Computed values

r2SCAN on PBEsol geometries gives randomly placed interstitial H atoms in Ir [Fm-3m] (5.8 per 100 lattice sites) an approximate Ir share of the projected DOS at the Fermi level of 100 % and an approximate H share of the projected DOS at the Fermi level of 0.0 %.
r2SCAN on PBEsol geometries gives randomly located silicon vacancy defects (V_Si) in Mo₃Si [Pm3̄n] (12.0 per 100 lattice sites, or 48% of the Si sites) an approximate Si share of the projected DOS at the Fermi level of 0.0 % and an approximate Mo share of the projected DOS at the Fermi level of 100 %.
r2SCAN on PBEsol geometries gives a random distribution of Ta on the Si sublattice of TaSi₂ [P6₂22] (12.2 per 100 lattice sites, or 18% of the Si sites) an approximate Ta share of the projected DOS at the Fermi level of 89 % and an approximate Si share of the projected DOS at the Fermi level of 11 %.
r2SCAN on PBEsol geometries gives a random distribution of Lu on the Al sublattice of Al₂Lu [Fd3̄m] (5.9 per 100 lattice sites, or 9% of the Al sites) an approximate Lu share of the projected DOS at the Fermi level of 87 % and an approximate Al share of the projected DOS at the Fermi level of 13 %.